First-principles data

ScPd7As2 (1 0 0) surface (No. 139), 6.0 Å thin film / HISS / calculated E_gap: 0.00 eV
HfTe5 (Cmcm), Bi substituting for Hf, 1 in 6 / r2SCAN (remark: doubtful: it includes the strain energy of another functional's geometry) / substitution energy: 3.43 eV
Sc2ZrNiCu2Al3 (Amm2), neutral Sc-on-Cu antisite, 36-atom cell, from the pure elements / PBEsol / defect formation energy: 2.44 eV
CsAuZnTe2 (No. 12) / DD-r²SCANH / calculated largest E_g near the Fermi energy: 2.620 eV / calculated energy gap between occupied and unoccupied states: 2.620 eV
Eu2Co3RuSi4 (No. 21) / SevenNet-l3i5 (machine-learned potential) / transverse elastic wave velocity in the polycrystal: 2.743 km/s / elastic Debye temperature θ_D: 361.0 K
Y2Ge2O7 (P43212) / r2SCAN / incompressibility: 147 GPa
TaPd2 (No. 71), Cd substituting for Ta, on 1 of 9 sublattice sites / r2SCAN / N(E) within ~0.4 eV of E_F: 0.549 states/eV per atom
Hf2NbC3 (10-10) surface (No. 164), 8.4 Å thin film / HSE06 / workfunction: 3.74 eV
Cs2PdAuO4 (Amm2), (010) surface, 13.0 Å film / PBEsol / workfunction: 3.70 eV
Ti2RuB2 (P4/mbm), (100) surface, 11.6 Å film / mBEEF / workfunction: 3.85 eV
RhGaSe3 (P21/m), sheet, 2 layers / rVV10 / E_vac − E_VBM: 5.54 eV
GaAl6P4As3 (No. 160) / SOGGA / calculated largest E_g near the Fermi energy: 1.183 eV / calculated energy gap between occupied and unoccupied states: 1.183 eV
SrCo2Sb2 (1 0 1) surface (No. 139), 4.0 Å thin film / HSE06 / calculated E_gap: 0.00 eV
NaLiZnSe2 (0 1 0) surface (No. 12), 8.1 Å thin film / r2SCAN / electron affinity χ: 2.70 eV
ordered InP0.25Sb0.75 (No. 160) / r²SCAN+D3(BJ) (remark: doubtful: it includes the strain energy of another functional's geometry) / formation energy per atom: -0.21 eV/atom
Ag2ZnSiS4 (Pmn21) / r2SCAN / formation energy per atom: -0.61 eV/atom
Ti3Co5B2 (P4/mbm), neutral Co-on-B antisite, 40-atom cell / optPBE-vdW / N(E) within ~0.4 eV of E_F: 0.620 states/eV per atom
BaPd2Ge (No. 194), neutral vacancy on the Ge sublattice, 32-atom supercell, elemental reference states / r2SCAN / defect formation energy: 2.33 eV
ordered Hf0.8Ti0.2N (0 0 1) surface (No. 87), 8.9 Å thin film / r2SCAN / calculated E_gap: 0.00 eV
ordered ZnTe0.75Se0.25 (No. 166) / HSE06+D3 / calculated density: 5.537 g/cm3 / ⟨d_NN⟩: 2.548 Å / cell parameter a: 8.473 Å / cell length c: 20.93 Å / mean separation ⟨d⟩ between tellurium and its 4 closest neighbors: 2.681 Å / mean separation ⟨d⟩ between selenium and its 4 closest neighbors: 2.509 Å
Hg3Zn2Se2Te3 (Cm) / PBEsol / average volume per atom: 29.2 Å³/atom
SrLa2Ag (P4mm), Na substituting for Sr, 1 in 8 / BEEF-vdW (remark: doubtful: it includes the strain energy of another functional's geometry) / substitution energy: 0.44 eV
Zr6CO2 (10-10) surface (No. 162), 9.7 Å thin film / r2SCAN / ⟨d_NN⟩: 2.222 Å / geometric slab thickness excluding atomic radii: 7.964 Å / minimum atomic pair distance r_min: 2.136 Å
AuCu3Sn4 (No. 164), neutral vacancy on the Cu sublattice (site 3 of 4), 48-atom supercell, elemental reference states / SevenNet-0 (machine-learned potential) / defect formation energy: 0.24 eV